DFT results

r2SCAN run on PtPd₂Sr₆ in Pnnm, No. 58 finished: Sr 4d projected DOS at the Fermi level (states/eV per Sr atom) = 0.38, Pd 4d projected DOS at the Fermi level (states/eV per Pd atom) = 0.030, Pt 5d projected DOS at the Fermi level (states/eV per Pt atom) = 0.034
r2SCAN+rVV10 run on AuSe₄S₂Cl₂ in P1̄, No. 2 finished: Cl quadrupolar coupling magnitude = 35.7 MHz, highest-frequency Cl NQR line = 17.9 MHz
r2SCAN run on VO(AsO₄) (vanadyl arsenate) in Cc, No. 9 finished: effective hole mass along a direction 6° from the a axis = 2.6 m_e, effective mass of holes in the b direction = 3.9 m_e, hole effective mass at 6° from the normal to the ab plane = 4.1 m_e
r2SCAN+rVV10 run on CeHCl₂ in P6₃/mmc, No. 194 finished: ΔE to next VB (same spin) = 0.00 eV